| compound | case | method | bond length C-H [Å] | shortest bond length C-C [Å] | longest bond length C-C [Å] | height above the adsorbate-free surface's top heavy atom [Å] |
|---|---|---|---|---|---|---|
| α-cristobalite SiO2(101) with 4.9 single silanols per nm² | C atom (in a molecule with no bond to the surface; bonded to 2 H and 2 C) of intact adsorbed (2,4-dimethylpentadienyl)(ethylcyclopentadienyl)ruthenium, coverage 0.61 per nm² | r²SCAN+rVV10 | 1.09 | 1.49 | 1.53 | 3.0 |